DFT results

With r2SCAN, we obtain for an O atom (neighbours Ga at 1.89 Å (which has 4 O), Ga at 1.97 Å (4 O), In at 2.20 Å (5 O); 1.97 Å from the defect) at an O vacancy (charge +2; the missing O was bonded to 1 In and 2 Ga; nearest metals Ga at 2.0 Å, In at 2.0 Å, Ga at 3.0 Å, Ga at 3.1 Å and Ga at 3.5 Å) in a-In–Ga–Zn–O with cation ratio In:Ga:Zn = 2:3:1 (remark: not checked against measurements; a learned potential made the glass; without the cell's charged background, about 0.2 eV higher per unit of positive charge; with the core hole its sign may differ) an O 1s binding energy shift in the initial-state approximation, relative to the O mean in the pristine film of 0.77 eV and an O 1s binding energy shift in the initial-state approximation, relative to the same atom without the defect of 0.94 eV. Calculations on an O atom (bonded to 3 Ga and 1 Zn; 3.48 Å from the defect) at interstitial H (charge +1; as a hydroxyl; nearest metals Zn at 2.3 Å, Zn at 2.4 Å, Ga at 2.5 Å, Zn at 2.8 Å and Zn at 3.0 Å) in a-GaZnO (Ga:Zn = 1:2) with r2SCAN (remark: not checked against measurements; a learned potential made the glass; without the cell's charged background, about 0.2 eV higher per unit of positive charge; with the core hole its sign may differ) yield an O 1s binding energy shift in the initial-state approximation, relative to the O mean in the pristine film of -0.17 eV and an O 1s binding energy shift in the initial-state approximation, relative to the same atom without the defect of 0.07 eV. With r2SCAN, we obtain for an O atom (bonded to 2 Ga and 1 Zn; 2.66 Å from the defect) at an O vacancy holding two H (charge +2; as one H on metal and a hydroxyl; the missing O was bonded to 2 Ga and 1 Zn; nearest metals Ga at 1.7 Å, Ga at 1.9 Å, Zn at 2.3 Å, Zn at 2.7 Å and Ga at 3.4 Å) in a-GaZnO (Ga:Zn = 1:1) (remark: not checked against measurements; a learned potential made the glass; without the cell's charged background, about 0.2 eV higher per unit of positive charge; with the core hole its sign may differ) an O 1s binding energy shift in the initial-state approximation, relative to the O mean in the pristine film of 0.33 eV and an O 1s binding energy shift in the initial-state approximation, relative to the same atom without the defect of 0.26 eV. With r2SCAN, we obtain for an O atom (bonded to 1 In and 3 Zn; 3.04 Å from the defect) at an O vacancy (charge 0; the missing O was bonded to 2 In and 2 Zn; nearest metals In at 1.8 Å, Zn at 1.8 Å, Zn at 2.5 Å, In at 2.7 Å and Zn at 3.1 Å) in amorphous In-Zn oxide (In:Zn = 1:2) (remark: not checked against measurements; a learned potential made the glass; with the core hole its sign may differ) an O 1s binding energy shift in the initial-state approximation, relative to the O mean in the pristine film of 0.16 eV and an O 1s binding energy shift in the initial-state approximation, relative to the same atom without the defect of 0.18 eV. With r2SCAN, we obtain for an O atom (bonded to 2 Ga and 1 Zn; 3.01 Å from the defect) at an O vacancy holding one H (charge +1; as H on metal; the missing O was bonded to 3 Ga; nearest metals Ga at 1.7 Å, Ga at 2.3 Å, Ga at 2.5 Å, Ga at 2.9 Å and Ga at 3.3 Å) in a-GaZnO (Ga:Zn = 5:1) (remark: not checked against measurements; a learned potential made the glass; without the cell's charged background, about 0.2 eV higher per unit of positive charge; with the core hole its sign may differ) an O 1s binding energy shift in the initial-state approximation, relative to the O mean in the pristine film of 0.19 eV and an O 1s binding energy shift in the initial-state approximation, relative to the same atom without the defect of 0.09 eV. Calculations on an O atom (neighbours Zn at 2.06 Å (which has 4 O), In at 2.14 Å (6 O), In at 2.20 Å (5 O), In at 2.22 Å (5 O); 2.68 Å from the defect) at an O vacancy (charge +2; the missing O was bonded to 2 In and 2 Zn; nearest metals Zn at 2.2 Å, In at 2.5 Å, Zn at 2.6 Å, In at 2.7 Å and Zn at 3.6 Å) in a-In–Ga–Zn–O with cation ratio In:Ga:Zn = 3:1:1 with r2SCAN (remark: not checked against measurements; a learned potential made the glass; without the cell's charged background, about 0.2 eV higher per unit of positive charge; with the core hole its sign may differ) yield an O 1s binding energy shift in the initial-state approximation, relative to the O mean in the pristine film of 0.68 eV and an O 1s binding energy shift in the initial-state approximation, relative to the same atom without the defect of 0.60 eV. Calculations on an O atom (bonded to 1 In and 2 Ga; 2.69 Å from the defect) at an O vacancy holding one H (charge -1; as H on metal; the missing O was bonded to 1 In and 2 Ga; nearest metals Ga at 1.6 Å, Ga at 2.0 Å, In at 2.2 Å, Ga at 3.3 Å and Ga at 3.3 Å) in a-InGaO (In:Ga = 1:5) with r2SCAN (remark: not checked against measurements; a learned potential made the glass; metals trap two of the electrons, and in HSE06 such forms are almost never as stable as charge +1; without the cell's charged background, about 0.2 eV higher per unit of positive charge; with the core hole its sign may differ) yield an O 1s binding energy shift in the initial-state approximation, relative to the O mean in the pristine film of -0.56 eV and an O 1s binding energy shift in the initial-state approximation, relative to the same atom without the defect of 0.00 eV. Calculations on interstitial H (charge +1) in a-In–Ga–Zn–O with cation ratio In:Ga:Zn = 1:1:4 with r2SCAN (remark: not checked against measurements; a learned potential made the glass; without the cell's charged background, about 0.2 eV higher per unit of positive charge; with the core hole its sign may differ; most sites include a lasting rearrangement of the glass) yield an initial-state O 1s BE shift (avg. over non-OH O within 4 Å of the defect vs. same atoms without it, avg. of 23 sites) of 0.07 eV, a minimum over 23 defect sites of the mean initial-state O 1s core-level binding-energy shift of non-hydroxyl O atoms within 4 Å of the defect, relative to the same atoms without the defect of -0.04 eV and an initial-state O 1s binding energy shift (averaged over non-hydroxyl O within 4 Å of the defect, relative to the same atoms in the defect-free structure, maximum of 23 sites) of 0.16 eV. Calculations on an O atom (bonded to 1 In and 2 Ga; 3.52 Å from the defect) at an O vacancy (charge +2; the missing O was bonded to 1 In and 2 Ga; nearest metals Ga at 2.1 Å, In at 2.3 Å, Ga at 2.4 Å, Ga at 3.0 Å and In at 3.5 Å) in a-InGaO (In:Ga = 1:1) with r2SCAN (remark: not checked against measurements; a learned potential made the glass; without the cell's charged background, about 0.2 eV higher per unit of positive charge; with the core hole its sign may differ) yield an O 1s binding energy shift in the initial-state approximation, relative to the O mean in the pristine film of 0.14 eV and an O 1s binding energy shift in the initial-state approximation, relative to the same atom without the defect of 0.15 eV. Calculations on an O atom (bonded to 2 In and 2 Zn; 3.59 Å from the defect) at an O vacancy (charge +2; the missing O was bonded to 2 In and 1 Zn; nearest metals In at 1.7 Å, In at 2.4 Å, Zn at 2.8 Å, Ga at 3.1 Å and Zn at 3.5 Å) in a-In–Ga–Zn–O with cation ratio In:Ga:Zn = 2:1:2 with r2SCAN (remark: not checked against measurements; a learned potential made the glass; without the cell's charged background, about 0.2 eV higher per unit of positive charge; with the core hole its sign may differ) yield an O 1s binding energy shift in the initial-state approximation, relative to the O mean in the pristine film of -0.13 eV and an O 1s binding energy shift in the initial-state approximation, relative to the same atom without the defect of 0.14 eV. With r2SCAN, we obtain for an O atom (neighbours Ga at 1.90 Å (which has 4 O), Ga at 1.91 Å (4 O), Ga at 1.93 Å (4 O); 2.78 Å from the defect) at an O vacancy (charge 0; the missing O was bonded to 2 Ga and 1 Zn; nearest metals Ga at 1.7 Å, Zn at 1.7 Å, Ga at 2.4 Å, Ga at 3.2 Å and Ga at 3.5 Å) in amorphous Ga-Zn oxide (Ga:Zn = 2:1) (remark: not checked against measurements; a learned potential made the glass; with the core hole its sign may differ) an O 1s binding energy shift in the initial-state approximation, relative to the O mean in the pristine film of 0.87 eV and an O 1s binding energy shift in the initial-state approximation, relative to the same atom without the defect of 0.51 eV. With PBEsol on HSE06 geometries, we obtain for the model's only O atom bonded to two Al and two In in the amorphous Al2O3 in a stack of all-amorphous Al2O3-on-InGaZnO4 stack (remark: atoms' shifts narrowly missed their lab check; one small model of the interface) an initial-state O 1s core-level shift relative to the mean line inside amorphous Al2O3 of 0.72 eV. With r2SCAN, we obtain for an O atom (bonded to 2 In and 2 Zn; 3.85 Å from the defect) at an O vacancy holding two H (charge 0; as two H on metals; the missing O was bonded to 3 In and 1 Zn; nearest metals In at 1.7 Å, Zn at 2.3 Å, In at 2.4 Å, In at 2.7 Å and In at 3.6 Å) in a-InZnO (In:Zn = 1:3) (remark: not checked against measurements; a learned potential made the glass; with the core hole its sign may differ) an O 1s binding energy shift in the initial-state approximation, relative to the O mean in the pristine film of -0.04 eV and an O 1s binding energy shift in the initial-state approximation, relative to the same atom without the defect of -0.20 eV. With r2SCAN, we obtain for an O atom (neighbours In at 2.02 Å (which has 5 O), In at 2.11 Å (6 O), In at 2.12 Å (6 O); 2.58 Å from the defect) at interstitial H (charge -1; as H on metal; nearest metals In at 1.8 Å, In at 2.1 Å, In at 2.4 Å, Zn at 3.0 Å and Zn at 3.1 Å) in a-InZnO (In:Zn = 2:1) (remark: not checked against measurements; a learned potential made the glass; usually not the lowest form at this charge; without the cell's charged background, about 0.2 eV higher per unit of positive charge; with the core hole its sign may differ) an O 1s binding energy shift in the initial-state approximation, relative to the O mean in the pristine film of -1.06 eV and an O 1s binding energy shift in the initial-state approximation, relative to the same atom without the defect of -1.04 eV. Calculations on an O atom (bonded to 3 In and 1 Ga; 3.07 Å from the defect) at an O vacancy (charge 0; the missing O was bonded to 1 In, 1 Ga and 1 Zn; nearest metals In at 1.8 Å, Ga at 2.5 Å, Zn at 2.6 Å, Zn at 2.7 Å and In at 3.3 Å) in a-In–Ga–Zn–O with cation ratio In:Ga:Zn = 3:2:1 with r2SCAN (remark: not checked against measurements; a learned potential made the glass; it may ionize in a larger cell; with the core hole its sign may differ) yield an O 1s binding energy shift in the initial-state approximation, relative to the O mean in the pristine film of -0.08 eV and an O 1s binding energy shift in the initial-state approximation, relative to the same atom without the defect of -0.12 eV. With r2SCAN, we obtain for an O atom (bonded to 1 In, 1 Ga and 1 Zn; 2.97 Å from the defect) at an O vacancy with one H 2.8 Å away (charge -1; as H on metal; the missing O was bonded to 2 Ga and 2 Zn; the metals nearest to the vacant site are Ga at 1.5 Å, Ga at 1.6 Å, Zn at 2.5 Å, Zn at 2.8 Å and Ga at 3.6 Å) in amorphous InGaZnO4 of low density (5.24 g/cm³) (remark: not checked against measurements; a learned potential made the glass; metals trap two of the electrons, and in HSE06 such forms are almost never as stable as charge +1; without the cell's charged background, about 0.2 eV higher per unit of positive charge; with the core hole its sign may differ) an O 1s binding energy shift in the initial-state approximation, relative to the O mean in the pristine film of -0.76 eV and an O 1s binding energy shift in the initial-state approximation, relative to the same atom without the defect of -0.42 eV.